DFT results

r2SCAN+rVV10 shifted to the HSE06 gap run on C13H7CdNO5 in P-1 finished: refractive index n at 39° from [010] (λ = 589 nm) = 1.62, 589 nm refractive index along an indicatrix axis inclined at 38° to a = 1.91, refractive index at 589 nm at 54° to the c axis = 2.25